We ran HSE06 on near-interface O interstitial in the m-HfO2(001)/a-SiO2 stack (depth 5.2 Å in amorphous SiO2 measured from interface 2, bonds to 1 O and 2 Si in the +1 charge state and to 2 Si in the -2 state) (remark: one site in one model; a metastable level; the defect moves or rebonds away from this site; not converged with the cell's size; this method missed its lab check; includes rebonding) and found that its optical charge-transition level (-1 → -2) above E_V of m-HfO2 is 4.63 eV, its E_relax after vertical transition (-1 → -2) is 2.75 eV, its optical charge-transition level (-2 → -1) above E_V of m-HfO2 is 0.46 eV, its E_relax after vertical transition (-2 → -1) is 1.41 eV and its ΔQ = (Σ m_i ΔR_i²)^½ between charge states -1 and -2 is 9.3 amu^½ Å.